crystal & functional & mean atomic volume [Å3/atom] \\
\hline
chalcopyrite zinc tin diphosphide & r2SCAN+rVV10 & 22.4 \\